Computed values

At the PBEsol level, FeIrPt6 (I4/mmm) shows a frequency of the lowest Γ-point optical mode (negative values denote imaginary frequencies) of 85.08 cm⁻¹.

At the PET-OMAD-S (machine-learned potential) level, the (010) surface of Cd$_2$Hg$_2$ZnS$_5$ (cadmium mercury zinc sulfide) (Cm) (8.1 Å film) shows a surface energy of 0.33 J/m².

According to PBEsol, YPt$_5$Al$_2$ intermetallic (Fmmm) has an electronic density of states near the Fermi level (within about 0.4 eV) of 0.234 states/eV per atom.

According to PBEsol, the (110) surface of Nb$_2$IrPd intermetallic (P4/mmm) (4.0 Å film) has a WF of 4.32 eV.

According to HSE06, a Li$_{\mathrm{i}}^{×}$ center in NaLiY$_2$F$_8$ (sodium lithium yttrium fluoride) (Cmcm) (24-atom cell) has a largest displacement of a host atom of 0.944 angstrom.

According to r2SCAN, YHg$_3$ intermetallic (P6$_3$/mmc) has an electronic density of states near the Fermi level (within about 0.4 eV) of 0.506 states/eV per atom.

According to r2SCAN, In$_6$AlGaSb$_8$ (indium aluminum gallium antimonide) (Amm2) has a volume per atom of 33.6 A^3/atom.

According to PBEsol, the (001) surface of LiUN2 (I41/amd) (8.3 Å film) has a net magnetic moment μ of 0.25 μ_B/atom.

At the PBEsol level, the (110) face of BaAgAsTe3 (P21/m, No. 11) (thickness t = 7.8 Å) shows a CBM depth below vacuum of 3.37 eV.

At the r2SCAN level, Hf$_4$ZrTiN$_4$O$_6$ (Cm) shows an enthalpy of formation of -2.98 eV atom⁻¹.

According to HSE06, the (001) surface of CoCr$_2$Se$_4$ (cobalt chromium selenide) (C2/m) (16.3 Å film) has a WF of 5.11 eV.

At the PET-OMat-S (machine-learned potential) level, NiCu$_2$Zn$_3$ intermetallic (P-3m1) shows an elastic stiffness constant C$_{44}$ of 31.31 GPa, a ν$_{VRH}$ of 0.382, a polycrystalline P-wave velocity of 4.439 km s⁻¹, a v$_t$ (polycrystal) of 1.939 km s⁻¹ and a Θ$_D$ (elastic) of 279.9 K.

According to r2SCAN, a Ca$_{\mathrm{Nb}}$ center (4-fold site) in Ba$_2$Nb$_5$O$_9$ (barium niobium oxide) (P4/mmm) (1 in 10) has an electronic density of states near the Fermi level (within about 0.4 eV) of 0.247 states/eV per atom.

At the PBEsol level, TiTaAl$_2$C$_4$ (titanium tantalum aluminum carbide) (C2/m) shows a volume per atom of 10.1 A^3/atom.

According to PBEsol, a (100) film of Ti3Ru4Al (about 9 Å thick ({110} on the underlying cubic axes), with Ga for the outermost Al) has a WF of 4.63 eV.

According to WC, a V$_{\mathrm{Pb}}^{×}$ center in Pb$_2$SnSe$_2$Te (P-3m1) (24-atom cell, from the pure elements) (remark: doubtful: it includes the strain energy of another functional's geometry) has an energy of formation of 1.53 eV.

At the r2SCAN+D3(BJ) level, a sheet of CdClI (P2$_1$/m) (1 layer) shows a calculated bandgap energy of 3.40 eV.

According to TM, a V$_{\mathrm{P}}^{×}$ center in ordered AlP$_{0.5}$As$_{0.5}$ (Pca2$_1$) (32-atom cell) has a calculated largest eigenvalue gap in the neighborhood of the Fermi level of 0.234 eV and a calculated ε(lowest unoccupied) − ε(highest occupied) of 0.000 eV.

According to HSE06, V$_4$Al$_5$ intermetallic (I4/mmm) has an electronic density of states near the Fermi level (within about 0.2 eV) of 0.405 states/eV per atom.

According to r2SCAN+SOC, a Mg$_{\mathrm{Ag}}^{×}$ center in BaMg$_6$Ag$_2$ intermetallic (P4/mmm) (36-atom cell, from the pure elements) (remark: doubtful: it includes the strain energy of another functional's geometry) has an energy of formation of 0.54 eV.

According to LAK, the AgBGeO$_4$(100) surface (I-4) (4.9 Å film) (remark: doubtful: it includes the strain energy of another functional's geometry) has a surface energy of 0.58 J/m².

At the r2SCAN level, MnTiVSe4 (P1) shows a calculated largest eigenvalue gap in the neighborhood of the Fermi level of 0.203 eV and a calculated ε(lowest unoccupied) − ε(highest occupied) of 0.203 eV.

According to TM, Ag$_2$Al intermetallic (P2$_1$/m) (remark: doubtful: it includes the strain energy of another functional's geometry) has an enthalpy of formation of -0.06 eV atom⁻¹.

At the PBEsol+D3 level, the ordered Si$_{0.5}$Ge$_{0.5}$O$_2$(010) surface (Cmmm) (12.3 Å film) shows an ionization potential of 7.81 eV.

According to HISS, Ti3RuZn2 (P4/mmm) has a calculated bandgap energy of 0.00 eV.

At the PET-OMAD-S (machine-learned potential) level, Zr substituting for Nb in Ti3Nb2Ru5 (P-1) (1 in 6) shows a substitution energy E$_{sub}$ of -0.77 eV.

According to PBEsol, the KRuTeO$_6$(11-20) surface (P312) (7.8 Å film) (remark: not the ground state) has an electronic density of states near the Fermi level (within about 0.2 eV) of 0.283 states/eV per atom, a spin polarization ratio near the Fermi energy of 36.37 % and a maximum atom-resolved spin moment of 1.289 μB.

At the r2SCAN+rVV10 level, LaCrOSe$_2$ (C2/m) shows a net magnetic moment μ of 0.60 μ_B/atom.

At the HSE06 level, a Ti$_{\mathrm{Ta}}^{×}$ center in Ti$_2$TaFe intermetallic (P4/mmm) (32-atom cell, from the pure elements) (remark: doubtful: it includes the strain energy of another functional's geometry) shows an energy of formation of -0.03 eV.

At the HISS level, a Be$_{\mathrm{Al}}$ center in Ta$_2$AlC MAX phase (25% Be) shows an electronic density of states near the Fermi level (within about 0.4 eV) of 0.297 states/eV per atom.

At the PBEsol level, a S$_{\mathrm{P}}$ center (next to 1 Ga and 3 In) in In$_5$Ga$_2$P$_2$As$_5$ (Cm) (1 in 6) shows a substitution energy E$_{sub}$ of -0.12 eV.

At the LDA level, the (010) surface of Ca$_3$Ga$_2$Ge$_4$ (calcium gallium germanide) (C2/m) (4.1 Å film) shows an ionization potential of 3.83 eV.